DFT results

According to DFT (LDA), the Sc3In2N5(1 0 0) surface [C2/m] (film thickness 9.3 Å) has an ionization potential (IP) of 3.8 eV.

At the DFT (LDA) level, a sheet of HfNCl shows an ionization potential (IP) of 7.0 eV.

According to DFT-PBE, the α-CaF2(1 1 1) surface (film thickness 12.5 Å) has an ionization potential (IP) of 7.7 eV. Experiment gives CaF2 (Fm-3m) an ionisation energy of 11.96 eV (printed as work function, Fermi energy plus half the gap).

According to DFT-PBE, the rock-salt RbF(0 0 1) surface [Fm-3m] (film thickness 8.6 Å) has an ionization potential (IP) of 5.7 eV.

At the DFT-PBE level, the rock-salt ZnO(0 0 1) surface [Fm-3m] (film thickness 12.8 Å) shows an ionization potential (IP) of 5.2 eV. In the lab, ZnO (P63mc) shows an ionisation energy of 7.92 eV.

At the HSE06@PBE level, the (001) surface of wolframite InTaO4 [P2/c] (7.8 Å film) shows an ionization potential (IP) of 7.8 eV.

According to vdW-DF, a freestanding sheet of Mo2SSe3 [P2_1/m] (layer count 2) has an ionization potential (IP) of 5.5 eV.

According to DFT-HSE06, the (11-20) surface of AgBiS2 [R-3m] (4.1 Å film) has an ionization potential (IP) of 5.8 eV.